Simulation summary

formula	case	functional	remark	result
Si3N4 film on the GaN(1-100) substrate	Si atom (bonded to 4 N at 1.70 to 1.79 Å; 0.9 Å into the amorphous Si3N4 from the interface) in a stack	PBEsol ΔSCF on HSE06 geometries	atoms' shifts narrowly missed their lab check; one small model of the interface; the frozen core made Si's shifts 12% too large in test molecules	E_B − ⟨E_B⟩ for Si 2p (average taken inside the amorphous Si3N4) -0.20 eV; Si 2p BE shift due to initial-state effects, relative to the average BE inside the a-Si3N4 layer -0.15 eV; Si 2p binding-energy shift due to final-state effects (reference: average line inside the amorphous Si3N4 film) -0.05 eV
wurtzite Zn0.67Mg0.33O with 2.08% uncompensated vacancies on the oxygen sublattice	σ = 0, single SQS configuration, Zn32Mg16O47	r2SCAN+rVV10	not checked against measurements	ε_⊥^S (static, E ⊥ c) 7.62; static dielectric constant along c at fixed strain 8.54
unsupported 8-cation-layer ZrO2 (101) slab cleaved from the centrosymmetric orthorhombic Pbcn phase	bare slab, Miller indices for a 5.0 × 5.6 × 5.2 Å cell	LDA on r2SCAN+rVV10 geometries	not checked against measurements; the Pbcn crystal isn't quite a minimum; the film left that phase as it relaxed, and what it became depends on the search	surface excess energy per unit area relative to the parent crystal, averaged over both sides 1.138 J/m2; ΔE vs. bulk monoclinic (P21/c) 558.0 meV per cation; abs(E_vac(top face) − E_vac(bottom face)) 0.01 eV
low-density a-InGaZnO4 (ρ = 5.53 g/cm³)	O atom (bonded to 3 In and 1 Zn; 3.21 Å from the defect) at an O vacancy holding one H (charge -1; as H on metal; the missing O was bonded to 3 In and 1 Ga; nearest metals Zn at 1.4 Å, In at 1.8 Å, In at 2.3 Å, Ga at 3.0 Å and Ga at 3.5 Å)	r2SCAN meta-GGA	such values missed their lab check; a learned potential made the glass; metals trap two of the electrons, and in HSE06 such forms are almost never as stable as charge +1; includes a lasting rearrangement of the glass	¹⁷O C_Q -1.77 MHz; EFG asymmetry parameter η 0.31
gaseous AlH(OSiMe3)⁺	singlet, rearranged, cation of: hydrido(trimethylsiloxo)aluminium	ωB97X-D3(BJ)	-	shortest Al–H distance 1.546 Å; d(Al–O) 1.686 Å
CCCHCC(ads) → CHCC(ads) + C2(ads) on Al-terminated theta-CuAl2(001)	-	harmonic transition-state theory on RPBE//rev-vdW-DF2	-	decadic logarithm of the forward rate coefficient in s⁻¹ at 200 °C 1.8; decadic logarithm of the forward rate coefficient in s⁻¹ at 300 °C 3.6; decadic logarithm of the forward rate coefficient in s⁻¹ at 400 °C 4.9
the reaction Al(dmap)Cl* → Al(dmap)* + Cl* on Al/Ni-terminated NiAl(110)	dmap: 1-dimethylamino-2-propoxide	harmonic transition-state theory on optB88-vdW//rev-vdW-DF2	the same calculation in rev-vdW-DF2 missed its lab check on barriers; a lower minimum than the products' lies just after the saddle	common logarithm of the rate constant of the back reaction in s⁻¹ per site, at 300 °C and unit coverages 13.1
decomposition of adsorbed Al(CH3)2I to adsorbed Al(CH3)I and adsorbed CH3 on the Mo(110) surface	-	rev-vdW-DF2	this method missed its lab check; no saddle was found on the path; a reactant or product has no intact minimum; further bonds break past the saddle	energy of the highest point on the proposed path relative to the gas-phase reactant -0.85 eV
gaseous [Zr(iPr)4]2	-	PBE0-D3(BJ)	-	dipole moment μ 0.06 D; E_HOMO -6.35 eV; theoretical frontier orbital energy gap 5.46 eV; zero-point energy (ZPE) 1921.2 kJ mol⁻¹; S⦵(298 K) 1108 J/(mol K); calculated harmonic wavenumber of the strongest IR absorption band 2998 cm^-1
PH3 on clean Cu2O(111)	molecularly adsorbed at 0.81 per nm²	r2SCAN+rVV10	distant slab atoms move, so it may depend on the cell's size; the surface is metastable, as it has a lower form	energy cost of deforming the surface to its adsorbed geometry 0.31 eV; molecular deformation energy on adsorption 0.07 eV; interaction energy of the strained adsorbate and surface in the distortion/interaction analysis -2.01 eV; nonlocal correlation contribution to the adsorption energy (dispersion) -0.18 eV; zero-point vibrational energy difference upon adsorption 0.09 eV; highest harmonic vibrational frequency of the adsorbate 2450 cm^-1
tetragonal (P42/nmc) ZrO2:Y with Y at a cation-site fraction of 12.5% and compensating V_O at an O-site fraction of 3.12%	+2% biaxial strain relative to the polar phase's (111) plane, lowest-energy orientation for this phase, one Zr28Y4O62 SQS cell	DFT-LDA	not checked against measurements; the tetragonal cell is distorted, and is tetragonal only on average	theoretical electronic band gap (counting any defect levels) 3.84 eV
H_i near the a-HfO2/1L-MoS2 interface	0.3 Å into the monolayer MoS2 from interface 1, bonded to 1 O at charge +1, bonded to 1 Hf at charge -1	HSE06+D3(BJ)	one site in one model	total spin magnetic moment (q = +1) 0.00 Bohr magnetons; distance from the H atom to its nearest bonded neighbor, O, in the +1 charge state 0.968 Å; IAO charge of the H atom, charge state +1 0.34 e